Computed values

- clean Cu(111), reaction [C2H3O2]* + Ru(chd)(CO)3 → [C2H3O2]Ru(chd)(CO)2* + CO (Ru(chd)(CO)3 = tricarbonyl(1,3-cyclohexadiene)ruthenium) at a full inhibitor layer of acetic acid (bound by AcOH → C2H3O2* + ½ H2; 6.7 per nm²), less one molecule per cell,, supercell area 1.48 nm², p_gas = 10 Pa: transition-state theory on rev-vdW-DF2//r²SCAN+rVV10 (remark: not checked against measurements; an unconfirmed saddle; with estimated vibrations) log10 of net reaction events per site per second at 150 °C, disregarding competing reactions -20.0, log10 of net reaction events per site per second at 250 °C, disregarding competing reactions -16.5, log10 of net reaction events per site per second at 350 °C, disregarding competing reactions -14.1
- methylated amorphous SiO2 (a model of SiOCH), with 2.8 Si-CH3 and 1.4 OH per nm², carrying the product of O-H* + Mo(MeCp)(CO)2(NO) → O-Mo(CO)2(NO)* + MeCpH, reaction Mo(CO)2(NO)* + H2 → Mo(CO)(NO)(H2)* + CO, supercell area 1.45 nm², p_gas = 10 Pa: transition-state theory on optB88-vdW//r²SCAN+rVV10 (remark: not checked against measurements; a lower path may exist; one patch of a glass that a learned potential made; the slab may have a lower form) Arrhenius Ea of the reaction from the adsorbed state at 250 °C 1.84 eV, log10 of the first-order rate constant for reaction of the adsorbed species, in s⁻¹, at 250 °C -4.8, base-10 logarithm of the reverse rate coefficient in s⁻¹ at 250 °C 6.2, log10 of the reactive sticking coefficient at 250 °C -20.0
- bare W(110), MoCl5 adsorbed on a full inhibitor layer of imidazole (bound by imidazole → C3H3N2* + ½ H2; 6.1 per nm²), less one molecule per cell,, 1.48 nm² cell, gas at 10 Pa: transition-state theory on r²SCAN+rVV10 (remark: not checked against measurements; each molecule is taken to wait as the bound ion; the adsorbed precursor is ionized, so this holds only at about one per cell; the inhibitors move aside, over an unknown barrier; with estimated vibrations) log₁₀ of the equilibrium fractional surface coverage of the undissociated molecule at 400 °C, reactions excluded 0.0
- aminated monoclinic HfO2(001), with 3.8 bridging NH2 and 3.8 bridging OH per nm², MoOCl4 adsorbed, 1.06 nm² cell: transition-state theory on optB88-vdW//r²SCAN+rVV10 (remark: not checked against measurements; the slab has a lower form) Arrhenius E_des for intact molecular desorption at 250 °C 1.03 eV, log10 of the first-order rate constant for molecular desorption in s⁻¹ at 150 °C 5.8, log10 of the first-order rate constant for molecular desorption in s⁻¹ at 250 °C 8.2, log10 of the first-order rate constant for molecular desorption in s⁻¹ at 350 °C 9.7, log10 of the first-order rate constant for molecular desorption in s⁻¹ at 450 °C 10.9